Simulation summary

- NaPbCl3 in Pnma: r2SCAN+rVV10 enthalpy of formation -1.71 eV/atom
- Ni3O2(BO3) in P2/m: r2SCAN+U enthalpy of formation -1.61 eV/atom
- CsLiBi2S4 in Cmcm: GGA-PBE enthalpy of formation -0.77 eV/atom
- SrTiO3 in R-3c: r²SCAN enthalpy of formation -3.45 eV/atom [experiment: SrTiO3 (perovskite, Pm-3m): formation enthalpy = -397 kcal/mol, or -3.44 eV/atom (298 K)]
- Gd2CuO4 in I4/mmm: r²SCAN enthalpy of formation -2.88 eV/atom
- HfNbIr2Si2 in P21/m: r²SCAN enthalpy of formation -1.05 eV/atom
- KCuCoSe2 in Cccm: r2SCAN+rVV10 enthalpy of formation -0.65 eV/atom
- CoF3 in C2/c: r²SCAN enthalpy of formation -2.16 eV/atom [experiment: CoF3 (R-3c): formation enthalpy = -193.8 kcal/mol, or -2.101 eV/atom (298 K)]